When O interstitial (O_i) near the interface, o-Hf0.5Zr0.5O2(100) on a-SiO2 (0.4 Å into the orthorhombic Hf0.5Zr0.5O2 from interface 2, bonded to 1 Hf + 1 Si + 1 Zr at charge +2, bonded to 1 Hf + 1 Si + 1 Zr at charge -2) is calculated with HSE06 (remark: one site in one model; the defect moves or rebonds away from this site), the net magnetic moment (spin only) in charge state +1 is 1 μB, the nearest-neighbour distance of the O atom (O–Si), q = +1 is 1.632 Å, the intrinsic atomic orbital charge, O atom, q = +1 is -0.86 e and the largest local magnetic moment by Hirshfeld analysis, on O, charge state +1 is 0.59 μB. We ran r2SCAN on the La–C complex (La_Hf–C_O) in monoclinic hafnium oxide (P2_1/c) (O site type: 3 × Hf at mean 2.08 Å, spin polarization 1 μB at q = +2 and 2 μB at q = +1, metastable minimum used for q = +2) (remark: it has rearranged away from the named sites; one charge is never the lowest (negative U); such energies were too low in their lab check) and found that its E_em^vert (e⁻ capture, initial q = +2) is 1.59 eV and its E_opt (vertical), electron photoionization to the conduction band from charge +1 is 4.22 eV. We ran r2SCAN on migration of Ru along a Σ3 [1-10](111) symmetric tilt grain boundary in fcc-Cu (remark: this method missed its lab check) and found that its [1-10] diffusion activation energy, migration plus any defect formation is 2.32 eV, its [11-2] diffusion activation energy, migration plus any defect formation is 2.32 eV, its activation energy in the easiest direction minus the bulk value is -0.08 eV and its Q_gb,min − Q_bulk + E_seg is -0.05 eV. We ran PBE0-D3(BJ)//ωB97X-D3(BJ) on the reaction SiH3N(CH3)2(g) + Si2Cl6(g) → CH3N(CH3)SiH2SiCl3(g) + SiHCl3(g) (remark: not checked against measurements) and found that its enthalpic barrier at 298 K from infinitely separated reactants along the singlet reaction path is 181.5 kJ/mol.